CsRb2Np3O12 (R-3m); r2SCAN shifted to the HSE06 gap + spin-orbit coupling; long-wavelength refractive index: 2.03; electronic contribution to the dielectric constant: 4.14; real part of the complex refractive index at 589 nm: 2.17; long-wavelength birefringence: 0.135; birefringence (λ = 589 nm): 0.258; energy at which direct absorption first reaches 1 per micrometre: 2.62 eV
La4SiAs2S (P2/m); r2SCAN+rVV10; ρλ along the worst axis: 123 ×10⁻¹⁶ Ω m²
ordered In$_{1.5}$Al$_{0.5}$F$_{3}$ (Fmmm, #69); r²SCAN; electron band mass: 0.43 m0
AlGa$_{2}$Zn$_{8}$ (C2/m, #12); r²SCAN; V/N: 15 A^3/atom
tetraphosphorus nonaoxide (R$\bar{3}$c, #167); r2SCAN+rVV10 shifted to the HSE06 gap; long-wavelength refractive index: 1.67; electronic contribution to the dielectric constant: 2.80; real part of the complex refractive index at 589 nm: 1.69; long-wavelength birefringence: 0.041; birefringence (λ = 589 nm): 0.044; Abbe number V$_{d}$: 60
BaRh2GaP (I4mm); r²SCAN; electronic DOS at the Fermi energy: 0.21 per eV per atom
Bi$_{2}$Pd$_{6}$Pt (C2/m, #12); r²SCAN; bulk modulus K: 148 GPa
PdSc$_{6}$Te$_{2}$ (P$\bar{6}$2m, #189); r²SCAN; theoretical energy gap: 0.0 eV
Sr2Pt4ZnAl3 (P-4m2); r²SCAN; PDOS(E$_{F}$) of strontium 4d orbitals per eV per atom of Sr: 0.34; PDOS(E$_{F}$) of platinum 5d orbitals per eV per atom of Pt: 0.25; PDOS(E$_{F}$) of zinc 3d orbitals per eV per atom of Zn: 0.009; PDOS(E$_{F}$) of aluminum 3p orbitals per eV per atom of Al: 0.46
GaSe$_{3}$Y$_{4}$ (Pm$\bar{3}$m, #221); r²SCAN; mean Bader charge on yttrium atoms: 1.69 e; mean Bader charge on gallium atoms: -1.94 e; mean Bader charge on selenium atoms: -1.60 e
BaEr$_{2}$S$_{4}$ (Pnma, #62); r²SCAN (remark: 4f levels left out); formation energy relative to the convex hull: 0.0 meV per atom; density ρ: 5.65 g/cm3
GaRh$_{4}$Sc$_{2}$Sn (R$\bar{3}$m, #166); r²SCAN; plasma frequency: 3.82 eV; RMS Fermi velocity: 3.36 ×10⁵ m/s; product of electrical resistivity ρ and carrier mean free path λ: 13.5 ×10⁻¹⁶ Ω m²; smallest principal plasma frequency: 3.80 eV; largest principal plasma frequency: 3.88 eV; ρλ along the most favorable axis: 13.3 ×10⁻¹⁶ Ω m²